Q: What does r²SCAN give for Ba₂Pd (Fd3̄m, no. 227)?
A: The density is 4.56 g/cc and the E_coh is 3.17 eV/atom.

Task: estimate the r²SCAN result for YC (C2/m).
Answer: density 4.25 g/cc, E_compound − E_competing phases 79 meV atom⁻¹, E_coh 6.25 eV/atom and density of states at the Fermi level 0.39 per eV per atom

Task: estimate the r²SCAN result for MgTaVCoIr₂Sb₃ (Pna2₁, no. 33).
Answer: density 11.16 g/cc, E_compound − E_competing phases 364 meV atom⁻¹, E_coh 4.70 eV/atom and density of states at the Fermi level 0.24 per eV per atom

Task: estimate the r²SCAN result for HfTaNb2C2N2 (I4/mmm).
Answer: density 11.09 g/cc, E_compound − E_competing phases 110 meV atom⁻¹, E_coh 7.55 eV/atom and density of states at the Fermi level 0.38 per eV per atom

Q: What does r2SCAN+rVV10 give for MgHgIn2 (P4/mmm)?
A: The density is 8.26 g/cc, the E_coh is 2.04 eV/atom and the density of states at the Fermi level is 0.41 per eV per atom.

Q: What does r²SCAN give for Fe₂Co₃Al (P3̄m1, no. 164)?
A: The density is 7.66 g/cc, the E_compound − E_competing phases is -2 meV atom⁻¹, the E_coh is 4.86 eV/atom and the density of states at the Fermi level is 0.15 per eV per atom.

Task: estimate the r²SCAN result for LaGd₄Y₃O₈Te₂F₄ (P4mm, no. 99).
Answer: density 6.78 g/cc, E_compound − E_competing phases 26 meV atom⁻¹ and E_coh 6.59 eV/atom

Q: What does r2SCAN+rVV10 give for Mg₃Se₄ (P2₁2₁2, no. 18)?
A: The density is 3.80 g/cc and the E_coh is 3.48 eV/atom.

Q: What does r2SCAN+rVV10 give for CsTlCdTe₂Se (Cc, no. 9)?
A: The density is 5.68 g/cc, the E_compound − E_competing phases is 54 meV atom⁻¹ and the E_coh is 2.70 eV/atom.

Task: estimate the r²SCAN result for AgIr3O8 (Immm).
Answer: density 10.16 g/cc, E_compound − E_competing phases 43 meV atom⁻¹, E_coh 4.62 eV/atom and density of states at the Fermi level 0.68 per eV per atom

Task: estimate the r²SCAN result for HoCo3B2 (P6/mmm).
Answer: density 9.48 g/cc, E_compound − E_competing phases 17 meV atom⁻¹ and density of states at the Fermi level 0.32 per eV per atom

Q: What does HSE give for ScMgPtIn (F4̄3m, no. 216)?
A: The density is 8.66 g/cc and the E_compound − E_competing phases is 92 meV atom⁻¹.

Task: estimate the r²SCAN result for CaW₆O₁₂ (R3̄, no. 148).
Answer: density 9.30 g/cc, E_compound − E_competing phases 79 meV atom⁻¹ and E_coh 6.58 eV/atom

Q: What does r2SCAN+rVV10 give for Hg2In4O2SeS4Cl2 (P1)?
A: The density is 5.42 g/cc, the E_compound − E_competing phases is 53 meV atom⁻¹ and the E_coh is 3.33 eV/atom.

Q: What does r²SCAN give for Er3Ru4Al12 (P63/mmc)?
A: The density is 6.52 g/cc, the E_compound − E_competing phases is -16 meV atom⁻¹ and the density of states at the Fermi level is 0.39 per eV per atom.

When MgS (Fm-3m) is measured, the density is 2.68 g/cm³ (pycnometry) and the cohesive energy is 3.83 eV per atom (heats of formation).
Q: What does r²SCAN give for B4 MgS?
A: The density is 2.07 g/cc, the E_compound − E_competing phases is 20 meV atom⁻¹ and the E_coh is 3.98 eV/atom.

Measurements on Al2SiO5 (Pnnm) find a density of 3.145 g/cm³ (andalusite, natural chiastolite, crystal density).
Task: estimate the r²SCAN result for Al2SiO5 (Pnnm).
Answer: density 3.15 g/cc, E_compound − E_competing phases -4 meV atom⁻¹ and E_coh 6.45 eV/atom

Task: estimate the r2SCAN+rVV10 result for Ag2HgZn2 (I4mm).
Answer: density 11.01 g/cc, E_compound − E_competing phases 57 meV atom⁻¹, E_coh 2.07 eV/atom and density of states at the Fermi level 0.22 per eV per atom

Q: What does r2SCAN+rVV10 give for Y2ZnS4 (Fd-3m)?
A: The density is 3.77 g/cc, the E_compound − E_competing phases is 65 meV atom⁻¹ and the E_coh is 5.19 eV/atom.

Experimentally, Zn2GeO4 (R-3) has a density of 4.823 g/cm³.
Task: estimate the r²SCAN result for cubic spinel Zn₂GeO₄ (Fd3̄m, no. 227).
Answer: density 6.15 g/cc, E_compound − E_competing phases 44 meV atom⁻¹ and E_coh 4.31 eV/atom

Task: estimate the r²SCAN result for Zn₃Ga₄ (R3̄, no. 148).
Answer: density 6.98 g/cc, E_compound − E_competing phases 111 meV atom⁻¹, E_coh 2.14 eV/atom and density of states at the Fermi level 0.32 per eV per atom

Q: What does r²SCAN give for HfBi (P4/nmm, no. 129)?
A: The density is 11.74 g/cc, the E_compound − E_competing phases is 13 meV atom⁻¹, the E_coh is 4.56 eV/atom and the density of states at the Fermi level is 0.55 per eV per atom.

Task: estimate the r2SCAN+rVV10 result for ZnBeTe2 (I-42d).
Answer: density 5.46 g/cc, E_compound − E_competing phases 6 meV atom⁻¹ and E_coh 3.14 eV/atom

Task: estimate the r²SCAN result for Si₁₀C₉ (C222, no. 21).
Answer: density 3.12 g/cc, E_compound − E_competing phases 46 meV atom⁻¹ and E_coh 6.30 eV/atom